Simulation summary

Crystal; Space group; Case; Theory; Remark; Defect formation energy [eV]
trigonal NiCo8MoTa2; P3m1, trigonal; neutral Ni on the Co site (next to 7 Co, 1 Mo, 1 Ni and 3 Ta), 36-atom cell, μi = μi(pure element); PET-OMat-S (machine-learned potential); -; -0.09
Mn2FeGe3; Cmmm; neutral Ge-on-Fe antisite, 36-atom cell, from the pure elements; DFT (r2SCAN); -; 2.28
rhombohedral Cu5Pt3; R-3m, rhombohedral; neutral vacancy on the Pt sublattice, Cu-rich limit, 32-atom supercell; DFT (r2SCAN); -; 1.53
Pd2Ni12Ge7; P-6; neutral Pd vacancy (site 1 of 2), 42-atom cell, from the pure elements; DFT (PBEsol); -; 1.23
monoclinic Al3GaIn4P8; Cm, monoclinic; neutral vacancy on the In sublattice (site 3 of 3), 32-atom cell, μi = μi(pure element); DFT-LDA; doubtful: it includes the strain energy of another functional's geometry; 3.53
tetragonal Al2PdPtCa; P4/nmm, tetragonal; neutral vacancy on the Ca sublattice, 40-atom cell, μi = μi(pure element); DFT (r2SCAN); -; 3.22
tetragonal RhIr3; P4/mmm, tetragonal; neutral vacancy on the Ir sublattice (next to 12 Ir), Ir-rich limit, 32-atom supercell; r2SCAN+SOC; -; 1.58
Ag2SnSe3; Cm; neutral Se vacancy (next to 3 Ag and 1 Sn), 36-atom cell, from the pure elements; r2SCAN+D3(BJ)-ATM; -; 1.17
hexagonal Ni3PdLaB; P6/mmm, hexagonal; neutral vacancy on the La sublattice (6-fold site), 36-atom cell, μi = μi(pure element); hybrid DFT (HSE06); doubtful: it includes the strain energy of another functional's geometry; 3.19
Mg3CdZn3O7; R3m; neutral Mg vacancy (site 1 of 3), 42-atom cell, from the pure elements; DFT (PBEsol); -; 8.35
PdCr2Te6; -; neutral vacancy on the Te sublattice in a sheet, 36-atom cell, μi = μi(pure element); PET-OMat-S (machine-learned potential); -; 1.22
B1 sodium hydride; -; neutral vacancy on the Na sublattice, H-rich limit, 54-atom supercell; MACE-MPA-0 (machine-learned potential); -; 0.64
monoclinic WTa3Se8; Cm, monoclinic; neutral vacancy on the Se sublattice (site 4 of 8), 36-atom cell, μi = μi(pure element); HSE06+D3(BJ); doubtful: it includes the strain energy of another functional's geometry; 2.89
CaNi8; I4/mmm; neutral H interstitial, 27-atom cell, from the pure elements; vdW-DF2; doubtful: it includes the strain energy of another functional's geometry; 0.40
tetragonal AlCo2RuC; P4/mmm, tetragonal; neutral vacancy on the C sublattice, 30-atom cell, μi = μi(pure element); PET-OMat-S (machine-learned potential); -; 0.30
tetragonal MoTa3; I4/mmm, tetragonal; neutral vacancy on the Ta sublattice (site 2 of 3), Mo-rich limit, 32-atom supercell; TM; doubtful: it includes the strain energy of another functional's geometry; 4.08